Compound	Space group	System	Method	CTE anisotropy Δα (max − min over a, b and c) between 300 K and 1600 K, from MD using a universal MLIP [ppm/°C]
B4ScTi	P6/mmm	temperature: 1600	PET-MAD	3.4